Q: What does HSE06 on r²SCAN geometries give for an O atom (bonded to 3 In and 1 Zn; 3.68 Å from the defect) at interstitial H (charge -1; as a hydroxyl; nearest metals Ga at 2.3 Å, Zn at 2.5 Å, Zn at 2.6 Å, In at 3.0 Å and Zn at 3.1 Å) in amorphous InGaZnO4 (cooled at 3 K/ps) (remark: such values missed their lab check; a learned potential made the glass; it may ionize in a larger cell; metals trap two of the electrons, and in HSE06 such forms are almost never as stable as charge +1)?
A: The NQCC C_Q for ¹⁷O is -2.26 MHz.